Formula; Space group; Case; Method; Remark; E_f [eV]
monoclinic Y₂Ni₂Cu₃; C2/m, monoclinic; neutral Cu(Ni), 28-atom cell, from the pure elements; GGA-PBEsol; -; 0.16
trigonal Hf₃Ta₂Ga₃; P3̄1m, trigonal; neutral V(Hf), 48-atom cell, from the pure elements; r²SCAN; -; 4.38
cubic Fr₂ScInCl₆; Fm3̄m, cubic; neutral Frᵢ, 30-atom cell, from the pure elements; r²SCAN; -; 1.66
trigonal Cd₆S₂Se₃Te; P3m1, trigonal; neutral Seᵢ, 48-atom cell, from the pure elements; MS-PBEl; doubtful: it includes the strain energy of another functional's geometry; 1.66
orthorhombic GaAl₃P₃As; Amm2, orthorhombic; neutral As(Al) (next to 4 P), 32-atom cell, from the pure elements; PET-OMat-S (machine-learned potential); -; 2.50
trigonal HfTaNb; P3m1, trigonal; neutral V(Nb), 27-atom cell, from the pure elements; r²SCAN; -; 2.34
monoclinic Au₂Cu₃InSn₆; Cm, monoclinic; neutral V(Sn) (next to 2 Au, 3 Cu, 1 In and 3 Sn), 36-atom cell, from the pure elements; BEEF-vdW; doubtful: it includes the strain energy of another functional's geometry; -0.49
Pd2Ni; I4/mmm; neutral Ni vacancy, 27-atom cell, Pd-rich; r²SCAN; -; 1.09
monoclinic TiSi₂C₃; Cm, monoclinic; neutral V(Si) (site 2 of 4), 48-atom cell, from the pure elements; r²SCAN-L; doubtful: it includes the strain energy of another functional's geometry; 5.12
monoclinic MgHgZn₃Te₅; Cm, monoclinic; neutral Mg(Zn) (site 3 of 3), 30-atom cell, from the pure elements; GGA-PBEsol; -; -0.82
Ni2CuAl2; R3m; neutral Ni-on-Cu antisite, 35-atom cell, from the pure elements; r²SCAN; -; -0.19
triclinic Zn₈SSe₇; P1, triclinic; neutral V(Zn) (site 4 of 6), 32-atom cell, from the pure elements; HSE; doubtful: it includes the strain energy of another functional's geometry; 4.38
Cd5Hg3Se6Te2; P1; neutral Cd vacancy (site 4 of 5), 32-atom cell, from the pure elements; vdW-DF-C09; doubtful: it includes the strain energy of another functional's geometry; 2.64
C49 titanium disilicide; Cmcm, orthorhombic; neutral V(Ti), 30-atom cell, Ti-rich; r²SCAN; -; 3.03
monoclinic Au₅Cu₇; C2/m, monoclinic; neutral V(Cu) (site 3 of 4), 36-atom cell, Cu-rich; r²SCAN+D3(BJ)-ATM+SOC; doubtful: it includes the strain energy of another functional's geometry; 0.94
tetragonal Pd₁₂NiSn₃; P4/mmm, tetragonal; neutral Nᵢ, 32-atom cell, from the pure elements; GGA-PBEsol; -; 0.67
Fr2LiInCl6; Fm-3m; neutral Li vacancy, 40-atom cell, from the pure elements; GGA-PBEsol; -; 4.29
GaAl7P4As4; P1; neutral Al vacancy (site 6 of 7), 32-atom cell, from the pure elements; HSE; doubtful: it includes the strain energy of another functional's geometry; 4.93
monoclinic TaSn₃S₄Se₄; P2/m, monoclinic; neutral V(Se) (next to 3 Sn), 24-atom cell, from the pure elements; SOGGA; doubtful: it includes the strain energy of another functional's geometry; 1.60
LaAg3Zn2; P6/mmm; neutral La interstitial, 36-atom cell, from the pure elements; r²SCAN+SOC; doubtful: it includes the strain energy of another functional's geometry; 1.77
orthorhombic SrCa₃Ag₄; Pmm2, orthorhombic; neutral V(Ag) (next to 2 Ag, 5 Ca and 2 Sr), 32-atom cell, from the pure elements; GGA-PBEsol; -; 0.79
monoclinic K₂Y₄Cu₄Se₉; C2/m, monoclinic; neutral V(K), 38-atom cell, from the pure elements; r²SCAN; -; 3.04
tetragonal MgLa₂Ni₃Sb₄; P4̄m2, tetragonal; neutral V(Sb) (site 1 of 3), 30-atom cell, from the pure elements; r²SCAN; -; 1.27
orthorhombic W₂ReO₉; Cmmm, orthorhombic; neutral V(O) (site 4 of 4), 24-atom cell, from the pure elements; r²SCAN; -; 4.42